Computed values

When VZrTiN3 (I4mm) (on the lattice of HfZrTiN3) is calculated with DFT-r2SCAN, the net spin moment is 0.35 μB/atom. When CoNiAl2 (P4/mmm, no. 123) is calculated with DFT-PBE, the net spin moment is 0.07 μB/atom. When TiCoAs (F-43m, no. 216) (lattice fixed to that of TiCoSb) is calculated with WC, the net spin moment is 0.00 μB/atom. We ran DFT-PBEsol on Mg2FeCl6 (Fm-3m, no. 225) and found that its net spin moment is 0.04 μB/atom. When HfZrV2N4 (Cmmm, no. 65) (lattice fixed to that of HfZrTi2N4) is calculated with DFT-PBEsol, the net spin moment is 0.30 μB/atom. When TiCu (P4/mmm, no. 123) (lattice fixed to that of TiGa) is calculated with DFT-r2SCAN, the net spin moment is 0.49 μB/atom. We ran DFT-PBEsol on CuZn2O3 (I4/mmm, no. 139) (remark: doubtful) and found that its net spin moment is 0.11 μB/atom. When TiF2 (Fm-3m, no. 225) is calculated with DFT (LDA), the net spin moment is 0.67 μB/atom. We ran DFT-r2SCAN on HfVGe2 (P4/mmm, no. 123) (remark: not the ground state) and found that its net spin moment is 0.31 μB/atom. We ran DFT-PBEsol on NbNi3 (I4/mmm) (on the lattice of NbGa3) and found that its net spin moment is 0.00 μB/atom. When VWSi (F-43m) is calculated with DFT (LDA), the net spin moment is 0.31 μB/atom. We ran DFT-PBEsol on TiAg3 (I4/mmm, no. 139) and found that its net spin moment is 0.12 μB/atom. When VZr2CN2 (I4mm, no. 107) is calculated with DFT-PBEsol, the net spin moment is 0.07 μB/atom. When TiFe (Pm-3m) (on the lattice of TiRe) is calculated with DFT-r2SCAN (remark: doubtful), the net spin moment is 0.33 μB/atom. We ran DFT-PBE on VC2 (P6/mmm, no. 191) (lattice fixed to that of VB2) and found that its net spin moment is 0.00 μB/atom. We ran PW91 on NiRuCu2 (I4/mmm) and found that its net spin moment is 0.45 μB/atom. When HfNiGe (F-43m, no. 216) (lattice fixed to that of HfNiSn) is calculated with DFT-HSE06, the net spin moment is 0.00 μB/atom.